{"formula": "Ti4ZnCoN2", "sg": "Amm2", "xc": "DFT-PBEsol", "remark": "doubtful: the cell and its end members may not have kept one structure", "mixing energy relative to Ti2ZnN and Ti2CoN in the Cmcm structure [meV per atom]": -6.700}
{"formula": "tetragonal LuTeCl", "sg": "P4/nmm, #129", "xc": "SevenNet-l3i5 (machine-learned potential)", "remark": "without LO-TO splitting", "highest Γ-point phonon frequency [cm-1]": 250}